PBEsol gives Fe₃Co₂ (space group Fmmm) (-2% (100) biaxial strain) a lattice parameter a of 2.863 Å, a b-axis lattice constant of 3.868 Å, a c-axis length of 19.38 Å, a ρ_calc of 8.834 g/cc, a mean nearest-neighbor separation of 2.396 Å and a min. Fe–1NN distance of 2.400 Å.

PBEsol predicts that SnGeSSe (space group Pmc21) has a lattice parameter a of 3.916 Å, a b-axis lattice constant of 4.224 Å, a c-axis length of 10.98 Å, a ρ_calc of 5.529 g/cc and a mean nearest-neighbor separation of 2.509 Å.